C3 Ta2 Zr1 in I4/mmm, +2.4% [100] uniaxial strain by optB88-vdW -> calculated bandgap energy 0.0 eV